{"compound": "non-crystalline SiO2 with 4.1 surface OH groups per square nanometer", "system": "reaction O-[C3H9Si]* + HfCpCl3 → O-Hf(C5H5)Cl2* + [C3H9Si]Cl (HfCpCl3 = trichloro(cyclopentadienyl)hafnium) at a full inhibitor layer of (dimethylamino)trimethylsilane (bound by SiMe3(NMe2) + H* → SiC3H9* + C2H7N; 2.8 per nm²), less one molecule per cell,, 1.45 nm² cell", "method": "ωB97M-V//r2SCAN+rVV10", "remark": "not checked against measurements; one patch of a glass that a learned potential made; the slab has a lower form", "transition-state energy (relative to the separated reactants) [eV]": 0.86, "activation barrier (from the adsorbed state) [eV]": 1.70, "reaction energy (from the separated reactants to the adsorbed products) [eV]": -0.14, "reaction energy (from the separated reactants to the separated products) [eV]": -0.25}
{"compound": "Ru (0001), bare", "system": "reaction [C2H3O2]* + HfCp(NMe2)3 → NMe2* + [C2H3O2]Hf(C5H5)(NMe2)2* (HfCp(NMe2)3 = (cyclopentadienyl)tris(dimethylamido)hafnium) at a full inhibitor layer of acetic acid (bound by AcOH → C2H3O2* + ½ H2; 7.6 per nm²), 1.57 nm² cell", "method": "rev-vdW-DF2//r2SCAN+rVV10", "remark": "not checked against measurements; from a constrained structure, not a true saddle", "transition-state energy (relative to the separated reactants) [eV]": 5.57, "activation barrier (from the adsorbed state) [eV]": 6.06}
{"compound": "β-Si3N4(0001) with surface group densities of 6.0 nm⁻² (OH) and 6.0 nm⁻² (NH)", "system": "reaction O-[C4H12NSi]* + MoO2Cl2 → O-MoOCl2(O[C4H12NSi])* at a full inhibitor layer of bis(dimethylamino)dimethylsilane (bound by SiMe2(NMe2)2 + H* → SiC4H12N* + C2H7N; 2.0 per nm²), 1.50 nm² cell", "method": "r2SCAN+rVV10", "remark": "not checked against measurements; from a constrained structure, not a true saddle; the slab has a lower form", "transition-state energy (relative to the separated reactants) [eV]": 1.78, "activation barrier (from the adsorbed state) [eV]": 2.44}
{"compound": "W (110), bare", "system": "reaction HfCp2Me2 → C12H15Hf* + H* (by C-H scission; HfCp2Me2 = bis(cyclopentadienyl)dimethylhafnium), 1.13 nm² cell", "method": "r2SCAN+rVV10", "remark": "this method missed its lab check on barriers; a higher saddle may lie on the way; a lower path may exist", "transition-state energy (relative to the separated reactants) [eV]": -1.66}
{"compound": "non-crystalline HfO2 with 6.7 surface OH groups per square nanometer", "system": "reaction O-[C3H9Si]* + Hf(OtBu)4 → O-Hf(OtBu)3* + [C3H9Si]OtBu (Hf(OtBu)4 = tetrakis(tert-butoxo)hafnium) at a full inhibitor layer of (dimethylamino)trimethylsilane (bound by SiMe3(NMe2) + H* → SiC3H9* + C2H7N; 2.5 per nm²), less one molecule per cell,, 1.19 nm² cell", "method": "r2SCAN+rVV10", "remark": "not checked against measurements; an unconfirmed saddle; one patch of a glass that a learned potential made", "transition-state energy (relative to the separated reactants) [eV]": 0.60}
{"compound": "amorphous Al2O3 with 7.2 OH per nm²", "system": "reaction WF6 → WF5* + F* at a full inhibitor layer of acetic acid (bound by AcOH + OH* → C2H3O2* + H2O; 5.4 per nm²), less one molecule per cell,, 1.11 nm² cell", "method": "ωB97M-V//r2SCAN+rVV10", "remark": "not checked against measurements; a higher saddle may lie on the way; a surface atom is drawn up, over an unknown barrier; one patch of a glass that a learned potential made; the reference layer relaxed to a lower form; the slab has a lower form; the top may be a constrained point on the way into the layer", "transition-state energy (relative to the separated reactants) [eV]": 2.06, "shift of the transition-state energy by the inhibitor (inhibited less uninhibited surface, each at its best site) [eV]": 3.61}